| Formula | Space group | Case | Theory | Remark | Result |
|---|---|---|---|---|---|
| the second transition state in the aqueous oxidation of the Ge-Si bond of Ge(SiH3)(OH)2-SiH3 (a cluster model of SiGe) by H2O2 | - | 3 further explicit waters, etchant at 1 mol/L, multistep oxidation; at this point: Ge-Si breaks | B3LYP-D4/C-PCM | - | d(Ge–Si) for the bond to the leaving group 2.593 Å; unsigned wavenumber of the imaginary mode 81 1/cm |
| gaseous Zn(NHMe)2 | - | name: bis(methylamido)zinc | ωB97M-V//ωB97X-D3(BJ) | not checked against measurements; the ion is at best metastable | electron affinity (adiabatic) -0.24 eV; VDE of the anion 0.82 eV |
| thin-film stack with amorphous Al2O3 over amorphous InGa3Zn2O8 | - | the stack's interface 1 | r²SCAN | one small model of the interface; the same calculation in HSE06 missed its lab check | valence-band-edge difference, amorphous InGa3Zn2O8 minus amorphous Al2O3 -0.19 eV; conduction-band discontinuity ΔE_c, amorphous Al2O3 minus amorphous InGa3Zn2O8 2.86 eV |
| clean (110) surface of RuAl | - | surface Ru atom (bonded to 6 Al and 4 Ru, and to C and O of the adsorbate; 0.1 Å above the adsorbate-free surface's top heavy atom; one of 3 alike) beside intact adsorbed Mo(CO)6, surface coverage 1.00 nm⁻² | PBEsol ΔSCF on r2SCAN+rVV10 geometries | its lab check passed, but had no case like this; its calibration, in a metal, may not carry over; at best metastable, as a reacted form is lower | Ru 3d5/2 binding energy (referenced to the Fermi level, calibrated to one measured line) 278.95 eV |
| wet-etch reaction in which aqueous F⁻ breaks the Si-Si bond of silicon modeled as a SiH2(OH)-Si(OH)3 cluster | - | associative attack at 1 molar etchant, with 3 more water molecules included explicitly | ωB97M-V/C-PCM//B3LYP-D4 | this method missed its lab check; the change with temperature is unreliable | log10 of the reaction rate per bond in 1/s from the Eyring equation at 80 °C with 1 M etchant 2.9 |
| the reaction SiOH* → OH* + Si* on Si-terminated Mo5Si3(110) | - | - | RPBE//rev-vdW-DF2 | not checked against measurements | ΔE_r (each adsorbed species calculated separately) 0.47 eV |
| dissociation step *Ti(HBr)(NH)Br2 → *Ti(NH)Br2 + *HBr on the (100) facet of TiN terminated by both N and Ti | - | - | harmonic transition-state theory on optB88-vdW//rev-vdW-DF2 | the same calculation in rev-vdW-DF2 missed its lab check on barriers; freeing the products takes more than this barrier; a reactant or product has no intact minimum | log10 k_f(200 °C) in s⁻¹ 11.8; log10 k_f(300 °C) in s⁻¹ 12.0; log10 k_f(400 °C) in s⁻¹ 12.1 |
| Ru(6-1-50) surface | P6_3/mmc | miscut from (10-10), no reconstruction, short first interlayer spacing on the terrace, lowest-energy step-edge termination (PBEsol), minimum coordination number 7 at Ru | r2SCAN+rVV10 on rescaled PBEsol geometries | not checked against measurements; run without spin, though a magnetic state lies lower | surface formation energy 3.78 J m⁻² |
| substrate-free Hf0.5Zr0.5O2 film 6 cation layers thick, cut parallel to the (100) plane of the monoclinic P21/c crystal | - | ordered in alternate Hf and Zr planes, both in-plane lattice constants strained by +3%, zero adsorbate coverage | r2SCAN+rVV10 | this method missed its lab check | expansion (+) or contraction (−) of the 1–2 cation layer spacing relative to bulk (numbering starts at the outermost layer, both faces averaged) -2.3 %; expansion (+) or contraction (−) of the 2–3 cation layer spacing relative to bulk (numbering starts at the outermost layer, both faces averaged) 0.2 %; expansion (+) or contraction (−) of the 3–4 cation layer spacing relative to bulk (numbering starts at the outermost layer, both faces averaged) -0.3 % |
| amorphous In-Ga oxide (In:Ga = 3:1) | - | O atom (of a hydroxyl; neighbours Ga at 2.12 Å (which has 5 O), In at 2.23 Å (5 O), In at 2.25 Å (5 O); H at 0.989 Å; 0.99 Å from the defect) at interstitial H (charge +1; as a hydroxyl; nearest metals In at 2.4 Å, Ga at 2.6 Å, In at 2.7 Å, In at 2.9 Å and Ga at 3.2 Å) | r2SCAN with half a core hole | such values missed their lab check; a learned potential made the glass | O K-edge absorption onset shift relative to the same atom without the defect 1.99 eV; O K-edge XAS centroid shift vs. the same atom in the defect-free structure 1.19 eV |
| transition state for H penetration into the Al-terminated Al3Ta(110) surface | - | 1.4 × 10¹⁴ H atoms/cm², between the preferred adsorption site and the preferred site up to 2.15 Å below the surface | rev-vdW-DF2 | - | largest shift in a host atom's position 0.33 Å; elastic energy of the host crystal 0.38 eV |
| amorphous indium gallium oxide with an atomic In:Ga ratio of 1:2 | - | O atom (neighbours Ga at 1.96 Å (which has 6 O), Ga at 1.98 Å (5 O), In at 2.18 Å (6 O), In at 2.26 Å (5 O)), pristine, quenched model 1 | LAK ΔSCF on r2SCAN geometries | not checked against measurements; a learned potential made the glass | O 1s core-level shift (CLS) from the mean O binding energy in the pristine film 0.18 eV |
| In-Ga-Zn oxide (amorphous, 1:3:2 metal atomic ratio) | - | O atom (bonded to 2 Ga and 1 Zn; 3.33 Å from the defect) at an O vacancy holding one H (charge +1; as H on metal; the missing O was bonded to 2 In and 1 Ga; nearest metals Ga at 1.8 Å, In at 2.1 Å, In at 2.2 Å, Ga at 3.1 Å and Ga at 3.2 Å) | r²SCAN | such values missed their lab check; a learned potential made the glass | C_Q (e²qQ/h) of ¹⁷O -4.16 MHz; electric-field-gradient (EFG) asymmetry η 0.47 |
| gaseous BeMe2 | - | name: dimethylberyllium | B2GP-PLYP-D3(BJ)//ωB97X-D3(BJ) | not checked against measurements | IE_v 10.49 eV; IP_ad 9.90 eV |
| OH/4H-SiC(0001) (one OH on every first-layer Si) | - | RuO4 adsorbed, supercell area of 0.98 nm² | r2SCAN+rVV10 | not checked against measurements; an electron probably moves on adsorption; on the hexagonally stacked one of this polytype's two terraces | molecular ΔE_ads (negative for binding) -0.39 eV |
| H_ad–Mn_W complex, free-standing 2H-phase WS2 single layer | - | - | r2SCAN+rVV10 | a lower bound, as the guest's own compounds aren't counted; not checked against measurements | formation energy when neutral (W-rich, with Mn from α-Mn and H from H2 gas) 2.26 eV; formation energy when neutral (S-rich, with Mn from α-Mn and H from H2 gas) -0.29 eV |